First-principles data

At the PBE+D3(BJ) level, Sb (P63/mmc) (remark: doubtful) shows an energy relative to the R-3m structure of 178.5 meV/atom.
At the GFN1-xTB (tight binding) level, ordered Sn0.5Ge0.5 (P6_3mc) shows a lowest optical phonon at the zone centre (negative if imaginary) of 27.63 cm⁻¹.
At the optB88-vdW level, MnFeP2S6 (C2) shows a net moment of 0.80 μB per atom.
According to MACE-MPA-0 (machine-learned potential), LuScSi2O7 (C2) (biaxial ε∥ = +3%, (001) plane) has a volume of 12.6 Å³ per atom.
At the DFT (PBE) level, Fe2Al3Si (Fd-3m) shows a net moment of 0.00 μB per atom.
At the HSE06@PBE level, a sheet of MoSe2 (on the lattice of MoS2) shows a calculated smallest direct gap of 2.583 eV.
According to SevenNet-0 (machine-learned potential), ordered Mg0.375Cd0.5Hg0.125Se (Pm) has a bulk modulus of 44 GPa.
According to DFT (PBEsol), ZnCrF6 (R-3) has a net moment of 0.25 μB per atom.
At the SevenNet-0 (machine-learned potential) level, a 2D sheet of MoSSe shows a lowest optical phonon at the zone centre (negative if imaginary) of 149.1 cm⁻¹.
At the DFT (PBEsol) level, In2NP (P3m1) (remark: without LO-TO splitting) shows a top optical phonon of 487 cm⁻¹.
At the hybrid DFT (HSE06) level, a 2D sheet of GeBiSbTe4 (remark: doubtful) shows an ionization potential of 5.43 eV.
At the hybrid DFT (HSE06) level, a 2D sheet of GeBi2S2Te2 (in-plane uniaxial ε = +3.2%, ⊥ shortest lattice translation) shows a calculated smallest direct gap of 1.502 eV.